hybrid DFT (HSE06) run on Ruddlesden–Popper Ba3Sn2O7 finished: computed energy band gap = 3.61 eV
r2SCAN+rVV10 run on lithium antimonate (R3c) finished: computed energy band gap = 2.79 eV
DFT (r2SCAN) run on Ga3Al5O12 (R3c) finished: computed energy band gap = 5.25 eV
hybrid DFT (HSE06) run on NdTbGaAlO6 (P21) (remark: 4f levels left out) finished: computed energy band gap = 6.83 eV
r2SCAN+rVV10 run on K2Ba5Mg4Mn8As12 (I4/mmm) finished: computed energy band gap = 0.70 eV
DFT (r2SCAN) run on BaLaInHfO6 (Pc) finished: computed energy band gap = 4.72 eV
hybrid DFT (HSE06) run on zinc selenate (Pnma) finished: computed energy band gap = 4.52 eV
DFT (r2SCAN) run on Mg2ScO2(BO3) (Pbam) finished: computed energy band gap = 5.27 eV
hybrid DFT (HSE06) run on ZnPtO3 (R-3) finished: computed energy band gap = 3.31 eV
HSE06 with spin-orbit coupling run on B4AsP3 (Pmn21) finished: computed energy band gap = 1.67 eV
hybrid DFT (HSE06) run on K2CuPO4 (C2/m) finished: computed energy band gap = 4.16 eV
hybrid DFT (HSE06) run on Ba2Si (Fm-3m) finished: computed energy band gap = 0.39 eV